Simulation summary

Hg<sub>6</sub>CdZn<sub>3</sub>S<sub>4</sub>Te<sub>6</sub> (space group Pm) by PET-OMat-S+D3(BJ) (machine-learned potential) => energy of formation -0.2 eV per atom
Ga<sub>3</sub>AlNa<sub>4</sub>P<sub>4</sub>H<sub>4</sub> (space group Cm) by GGA-PBEsol => energy of formation -0.4 eV per atom
Ga<sub>5</sub>InTe<sub>3</sub>Se<sub>3</sub> (space group Cm) by MS-PBEl (remark: doubtful: it includes the strain energy of another functional's geometry) => energy of formation -0.4 eV per atom
MgTiNi2Sb2 (space group I-42d) by r²SCAN => energy of formation -0.6 eV per atom
SbAs3N4O4 (space group P1) by MACE-MPA-0 (machine-learned potential) => energy of formation -0.2 eV per atom
Nb<sub>3</sub>Ti<sub>7</sub> (space group C2/m) by GGA-PBEsol => energy of formation 0.1 eV per atom
Cs<sub>2</sub>SeF<sub>4</sub>Cl<sub>2</sub> (space group I4/m) by HSE (remark: doubtful: it includes the strain energy of another functional's geometry) => energy of formation -1.9 eV per atom
Cd2OSe (space group I-42d) by AM05 (remark: doubtful: it includes the strain energy of another functional's geometry) => energy of formation -0.7 eV per atom
CuPtLa<sub>2</sub>Ge<sub>4</sub> (space group Amm2) by N12 (remark: doubtful: it includes the strain energy of another functional's geometry) => energy of formation -0.8 eV per atom
MoYO<sub>3</sub> (space group Pnma) by DFT-LDA (remark: not the ground state; doubtful: it includes the strain energy of another functional's geometry) => energy of formation -2.9 eV per atom
CsRbHg3Sn2S8 (space group P1) by HSE (remark: doubtful: it relaxed to a cell whose proportions differ from the given one's by over 8%) => energy of formation -0.6 eV per atom
CaIn<sub>2</sub>O<sub>4</sub> (calcium indate) (space group Cmcm) by r²SCAN => energy of formation -2.2 eV per atom
InSc<sub>3</sub>S<sub>6</sub> (space group R3) by HSE => energy of formation -1.8 eV per atom
SrBa<sub>5</sub>S<sub>5</sub>O (space group Cm) by SevenNet-0 (machine-learned potential) => energy of formation -2.2 eV per atom
GaHg<sub>2</sub>AgSe<sub>4</sub> (space group Ama2) by r²SCAN => energy of formation -0.4 eV per atom
ZnRh<sub>3</sub>Cr<sub>2</sub> (space group P4/mmm) by GGA-PBEsol => energy of formation -0.1 eV per atom
La<sub>4</sub>MgCaS<sub>6</sub> (space group P2/m) by GGA-PBEsol => energy of formation -2.1 eV per atom
SnHgNa<sub>2</sub>Se<sub>4</sub> (space group I-4) by PET-OMAD-S (machine-learned potential) => energy of formation -0.6 eV per atom
In<sub>2</sub>Ga<sub>6</sub>AsPBi<sub>6</sub> (space group Imm2) by r²SCAN => energy of formation -0.1 eV per atom
ZnFe<sub>2</sub>Ba<sub>3</sub>O<sub>9</sub> (space group P-3m1) by GGA-PBEsol => energy of formation -1.9 eV per atom
PtV2Se6 (space group C2/m), sheet, 1 layer by PET-OMat-S (machine-learned potential) (remark: doubtful: it includes the strain energy of another functional's geometry) => energy of formation -0.6 eV per atom
Co<sub>2</sub>TiZr<sub>3</sub>Ge<sub>2</sub> (space group Pm) by PET-OMat-S (machine-learned potential) => energy of formation -0.6 eV per atom
ordered V<sub>3</sub>Te<sub>0.5</sub>Se<sub>0.5</sub> (space group Pm-3) by GGA-PBEsol => energy of formation -0.3 eV per atom
Ba<sub>6</sub>NO<sub>3</sub>F<sub>2</sub> (space group C2/m) by HSE (remark: doubtful: it includes the strain energy of another functional's geometry) => energy of formation -2.3 eV per atom
Zn<sub>4</sub>Hg<sub>8</sub>Se<sub>6</sub>Te<sub>3</sub>S<sub>3</sub> (space group Cm) by GGA-PBEsol => energy of formation -0.3 eV per atom
Ni<sub>8</sub>Rh<sub>4</sub>W<sub>3</sub>Nb (space group I4/mmm) by MACE-MPA-0 (machine-learned potential) => energy of formation -0.1 eV per atom
MoW<sub>5</sub> (space group P4/mmm) by MACE-MPA-0 (machine-learned potential) => energy of formation 0.0 eV per atom
Sb2OS2 (space group Cmc21) by AM05 (remark: doubtful: it includes the strain energy of another functional's geometry) => energy of formation -0.5 eV per atom
Cu<sub>7</sub>Pt<sub>2</sub>Co<sub>3</sub> (space group P2/m) by HSE (remark: doubtful: it includes the strain energy of another functional's geometry) => energy of formation -0.1 eV per atom
RhTa (space group Pmma) by SevenNet-0 (machine-learned potential) => energy of formation -0.5 eV per atom
Ga<sub>3</sub>Pt<sub>3</sub>Mg (space group R-3) by HSE (remark: doubtful: it includes the strain energy of another functional's geometry) => energy of formation -0.8 eV per atom
AlIn<sub>6</sub>As<sub>6</sub>Sb (space group R3m) by SOGGA => energy of formation -0.1 eV per atom